Computed values

When WMoAl10 (space group P312, No. 149) ((10-10) biaxial strain, ε = +2%) is calculated with SevenNet-l3i5 (machine-learned potential), the E_strain is 5.420 meV atom⁻¹ and the average in-plane stress (σxx + σyy)/2 (tensile > 0) is 2.739 GPa.

We ran HSE06 on cubic perovskite barium titanium oxide (biaxially strained by +1.6% in the (001) plane, cell otherwise fixed) and found that its theoretical energy band gap is 3.0 eV. Measurements on unstrained BaTiO3 (Pm-3m) find a band gap of 3.41 eV (thermal gap from high-temperature equilibrium conductivity (above 600 C), conductivity minimum vs PO2).

We ran PET-MAD-S 1.6 (machine-learned potential) on NbCu2 (space group P6422, No. 181) and found that its atomic volume is 14 Å³ per atom.

We ran PBE+U on SrLaMn4O7 (space group P21, No. 4) and found that its atomic volume is 15 Å³ per atom.

We ran LDA on MoNbCo6 (space group P4/mmm, No. 123) and found that its crystal density is 10.20 g/cc, its mean NN distance is 2.476 Å, its unit-cell parameter a is 3.534 Å, its c lattice constant is 7.071 Å and its mean distance between the molybdenum site and the 12 closest atoms is 2.479 Å.

We ran MACE-MPA-0 (machine-learned potential) on In2Al4Sb3As3 (space group Cm, No. 8) and found that its K0 is 54 GPa.

We ran PBE on YGaN2 (space group P-4m2) and found that its K0 is 125 GPa.

When Hg6S2Se3Te (space group P3m1, No. 156) is calculated with LDA, the theoretical energy band gap is 0.0 eV.

When HfSn3S7Se (space group P3m1, No. 156) is calculated with LDA, the electron band mass is 0.48 m0.

When Fe2PtPdNi2 (space group P2/m, No. 10) (+1.5% shear, axes [001] and [010]) is calculated with PBE, the density of states within about 0.2 eV of the Fermi energy is 0.865 states/eV per atom, the spin polarisation in the vicinity of the Fermi level is -57.90 %, the largest on-site spin moment is 2.901 Bohr magnetons, the E_strain is 0.565 meV atom⁻¹ and the shear stress component is 0.933 GPa.

When hafnium zirconate (HfZrO4) (space group R-3m, No. 166) is calculated with PBEsol, the orientationally averaged effective hole mass (harmonic average) is 0.703 m0.

When SrMn2As2 (space group P-3m1) (on the lattice of SrMn2P2) is calculated with rev-vdW-DF2, the theoretical energy band gap is 0.0 eV.